Calculated properties

DFT (PBEsol) predicts that wurtzite InN [P63mc] (remark: the host's gap nearly or wholly closes in this functional) has an on-site force constant of N (softest direction) of 12.9 eV/Å², an on-site force constant of N (intermediate direction) of 13.5 eV/Å² and an on-site force constant of N (stiffest direction) of 13.5 eV/Å².
HSE06 hybrid DFT predicts that a N dopant on an O site (NO) in rutile SnO2 [P42/mnm] (charge -1) has an on-site force constant of N (softest direction) of 3.9 eV/Å², an on-site force constant of N (intermediate direction) of 25.0 eV/Å² and an on-site force constant of N (stiffest direction) of 36.8 eV/Å².
HSE06 hybrid DFT predicts that N in an interstitial position (N(i)) in sapphire (Al2O3) (charge -3) has an on-site force constant of N (softest direction) of 16.4 eV/Å², an on-site force constant of N (intermediate direction) of 27.4 eV/Å² and an on-site force constant of N (stiffest direction) of 35.5 eV/Å².
DFT (PBEsol) gives wurtzite AlN an on-site force constant of N (softest direction) of 19.9 eV/Å², an on-site force constant of N (intermediate direction) of 21.1 eV/Å² and an on-site force constant of N (stiffest direction) of 21.1 eV/Å².
r2SCAN meta-GGA gives β-Si3N4 [P63/m] (2c (on the threefold axis) N site) an on-site force constant of N (softest direction) of 10.6 eV/Å², an on-site force constant of N (intermediate direction) of 39.2 eV/Å² and an on-site force constant of N (stiffest direction) of 39.2 eV/Å².
r2SCAN meta-GGA predicts that N on C's site in 4H-SiC [P63mc] (4H polytype, hexagonal (h) C site, charge +1) has an on-site force constant of N (softest direction) of 18.3 eV/Å², an on-site force constant of N (intermediate direction) of 18.4 eV/Å² and an on-site force constant of N (stiffest direction) of 18.4 eV/Å².